First-principles data

PdNb$_5$ (Cmmm) by HSE06 -> compression modulus 190 GPa
CuTi$_2$Ge (P4/mmm), on the lattice of Ti2CuSn by PBEsol -> density of electronic states g(E) within roughly 0.2 eV on either side of the Fermi level 1.021 states/eV per atom, mean Fermi speed 2.832 10⁵ m/s
SbAlNP (P222$_1$), on the lattice of GaAlNP by MGGAC -> density of electronic states g(E) within roughly 0.2 eV on either side of the Fermi level 0.132 states/eV per atom
NaRa2O6Cl (Fm-3m) by r2SCAN -> formation energy per atom -1.31 eV per atom
Ca3PBr3 (Pm-3m) by PET-OMAD-S (machine-learned potential) -> lowest q = 0 optical phonon frequency ν$_{opt}$ (minus sign if imaginary) 39.01 1/cm
ordered Sn$_{0.5}$Ge$_{0.5}$S$_2$ (I-4), +4.5% biaxial strain in the (100) plane by sX-LDA -> atomic volume 25.8 A^3/atom
Al$_2$BaSe$_2$Te$_2$ (Cccm) by PET-MAD-S 1.6 (machine-learned potential) -> atomic volume 32.9 A^3/atom
Sn$_2$Zr$_3$Sc (P-4m2) by PBEsol (remark: without LO-TO splitting) -> highest Γ-point phonon frequency 251 1/cm